Simulation summary

formula; symmetry; functional; remark; result
Cl₆K₂RbSc; R3̄, rhombohedral; PET-OMat-S (machine-learned potential); -; "shear modulus (Hill average) 5.39 GPa; Young's modulus (Hill average) 14.41 GPa; elastic constant C11 23.68 GPa; elastic constant C12 13.43 GPa; elastic constant C13 9.71 GPa; elastic constant C33 20.01 GPa"
Al₂In₂PSb₃; P4̄m2, tetragonal; PET-OMAD-S (machine-learned potential); -; "shear modulus (Hill average) 26.09 GPa; Young's modulus (Hill average) 66.63 GPa; elastic constant C11 90.73 GPa; elastic constant C12 20.84 GPa; elastic constant C13 37.81 GPa; elastic constant C33 73.58 GPa"
Rh3Si; P4/mmm; DFT-HSE06; doubtful; "shear modulus (Hill average) 111.2 GPa; Young's modulus (Hill average) 288.2 GPa; elastic constant C11 421.3 GPa; elastic constant C12 133.0 GPa; elastic constant C13 164.2 GPa; elastic constant C33 357.6 GPa"
La6Te4SO; C2/m; MACE-MPA-0 (machine-learned potential); -; "shear modulus (Hill average) 27.25 GPa; Young's modulus (Hill average) 70.71 GPa; highest zone-centre vibration of the computed cell 220.9 cm⁻¹; energy of mixing from La3Te2S and La3Te2O in the P-3m1 structure 4.401 meV/atom; Poisson's ratio (Hill average) 0.297; longitudinal speed of sound in a polycrystal 3.786 km/s"